Calculated properties

Crystal	Symmetry	System	Theory	Remark	Result
AgYOSe	P4/nmm, #129	-	HSE06	-	computed direct band gap 2.017 eV
KPS3	Immm, #71	-	LDA	-	mean atomic volume 23 Å³ per atom
Au3RbS2	P-3m1, #164	-	r2SCAN	-	lowest zone-center optical phonon frequency (negative if imaginary) 43.29 1/cm
SnTaTiSe6	P3m1, #156	-	rVV10	-	formation energy per atom -0.7 eV/atom
HgRa2SeO6	Fm-3m, #225	-	HISS+SOC	-	mean atomic volume 14 Å³ per atom
AlAg2	Cmcm, #63	-	PBEsol	-	λe-ph 0.305; mean free path of electrons at 300 K 16.42 nm
CdZn2STe2	I-4m2	-	AM05	-	electron band mass 0.08 m_0
Zn2Rh4HfMg	P4/mmm, #123	-	PBEsol	-	mean atomic volume 14 Å³ per atom
Mg4PbSeTe4	I4/mmm, #139	at 4 GPa	PBEsol	-	lowest zone-center optical phonon frequency (negative if imaginary) 31.10 1/cm
MgSrSe2	R3m, #160	-	HSE06	-	computed direct band gap 3.015 eV
InCdRbCl6	P312, #149	-	PBEsol0+SOC	-	computed direct band gap 5.641 eV
SrMgAg5	I-4m2	+0.75% uniaxial strain along [001]	PBEsol	-	mean atomic volume 20 Å³ per atom
Zn3Mg2S4Se	Imm2, #44	-	rMS-RPBEl	-	directionally averaged hole effective mass (harmonic mean) 0.601 m_0
Mn3Si4	I4/mmm, #139	-	PBEsol	-	formation energy per atom -0.5 eV/atom
AlIn4P5	I-4, #82	-	PBEsol	without LO-TO splitting	highest optical phonon frequency at Γ 408 1/cm
CoSi	Pnma, #62	+2.4% biaxial strain in the (001) plane, other dimensions held	GFN1-xTB (tight binding)	doubtful: it relaxed to a cell whose proportions differ from the given one's by over 8%	lowest zone-center optical phonon frequency (negative if imaginary) 107.0 1/cm